First-principles data

We ran DFT-HSE06 on Au$_{4}$Sc$_{4}$TeSe$_{7}$ (#6) (on the lattice of Au4In4TeSe7) (remark: doubtful: a control may not isolate what it is meant to, or may not be quite as described) and found that its calculated smallest direct gap is 1.880 eV.

When SiSe2 (C2) is calculated with DFT-HSE06, the calculated smallest direct gap is 3.283 eV.